[r²SCAN+rVV10] pristine Co(0001), surface Co atom (bonded to 9 Co, and to S of the adsorbate; 0.1 Å above the adsorbate-free surface's top heavy atom; one of 3 alike) beside reacted SOCl2 (split into S (on Co), O (on Co) and 2 × Cl (on Co)), adsorbed at an areal density of 1.19/nm² (remark: other products may be lower): shortest Co-Co bond distance = 2.41 Å, d_max(Co–Co) = 2.51 Å, bond length between surface Co and adsorbate S = 2.21 Å